First-principles data

r²SCAN gives an O atom (bonded to 2 In, 1 Ga and 1 Zn; 2.90 Å from the defect) at an O vacancy (charge +2; the missing O was bonded to 3 In and 1 Zn; nearest metals In at 2.2 Å, In at 2.3 Å, In at 2.6 Å, Zn at 2.7 Å and Ga at 3.1 Å) in amorphous InGaZnO4 (cooled at 3 K/ps) (remark: not checked against measurements; a learned potential made the glass; without the cell's charged background, about 0.2 eV higher per unit of positive charge; with the core hole its sign may differ) an initial-state O 1s binding energy relative to the average for oxygen in the defect-free film of 0.01 eV and an initial-state O 1s core-level binding energy shift relative to the same atom in the defect-free structure of 0.35 eV.
r²SCAN predicts that an O atom (bonded to 3 In; 3.31 Å from the defect) at interstitial H (charge -1; as a hydroxyl; nearest metals Ga at 2.5 Å, In at 2.8 Å, Zn at 2.8 Å, Zn at 3.2 Å and Ga at 3.3 Å) in amorphous phase of In-Ga-Zn-O with 3:1:2 cation stoichiometry (remark: not checked against measurements; a learned potential made the glass; it may ionize in a larger cell; metals trap two of the electrons, and in HSE06 such forms are almost never as stable as charge +1; without the cell's charged background, about 0.2 eV higher per unit of positive charge; with the core hole its sign may differ) has an initial-state O 1s binding energy relative to the average for oxygen in the defect-free film of -0.40 eV and an initial-state O 1s core-level binding energy shift relative to the same atom in the defect-free structure of 0.03 eV.